DFT results

* aqueous cleavage of the Si-N bond of SiCl(OH)2-NHSiH3 (a cluster model of nitride with leftover Cl) by HF2⁻, associative attack at 1 molar etchant, with 3 more water molecules included explicitly: PBE0-D3(BJ)/SMD//B3LYP-D4 (remark: this method missed its lab check) Gibbs free energy of the reactant complex relative to the separated reactants at 25 °C 2.1 kJ/mol, Gibbs free energy of the intermediate (adduct) relative to the separated reactants at 25 °C -3.8 kJ/mol, G_rel(TS2) at 25 °C (Si–N bond rupture, isolated reactants = 0) 3.8 kJ/mol, Gibbs free energy of the product complex relative to the separated reactants at 25 °C -43.0 kJ/mol
* the aqueous cleavage of the Si-O bond of Si(OH)3-OSi(OSiH3)3 (a cluster model of SiO2) by HF2⁻, 3 further explicit waters, etchant at 1 mol/L, associative path: r²SCAN-D4/SMD//B3LYP-D4 (remark: this method missed its lab check) Gibbs free energy of the reactant complex relative to the separated reactants at 25 °C -0.8 kJ/mol, Gibbs energy of activation for TS1 measured from the separated reactants (Si-F formation and H transfer, 25 °C) 38.9 kJ/mol, relative free energy ΔG of the adduct IM1 at 25 °C (separated reactants taken as zero) 22.5 kJ/mol, ΔG of the second intermediate vs. separated reactants (adduct, 25 °C) 25.7 kJ/mol, ΔG(TS3, Si–O cleavage) vs. separated reactants at 25 °C 31.3 kJ/mol, Gibbs free energy of the product complex relative to the separated reactants at 25 °C -5.4 kJ/mol